DFT results

r²SCAN run on barium lead germanide Ba2PbGe [No. 5] finished: a = 5.254 Å, unit cell dimension b = 12.37 Å, c lattice constant = 4.628 Å, volumetric mass density = 6.121 g/cm3, mean distance to the closest neighbouring atom = 3.248 Å, mean Pb–neighbor distance (2 nearest neighbors) = 2.915 Å
SevenNet-l3i5 (machine-learned potential) run on Hf2MoCN2 [Imm2] (remark: without LO-TO splitting) finished: ω_max(Γ) = 588 cm^-1
HSE06 run on Ga4Al3N4As3 [R3m] (remark: doubtful: it includes the strain energy of another functional's geometry) finished: formation energy from the elements = -0.29 eV/atom
PET-MAD-S 1.6 (machine-learned potential) run on TlKH2F4 [No. 97] (remark: without LO-TO splitting) finished: ω_max(Γ) = 1471 cm^-1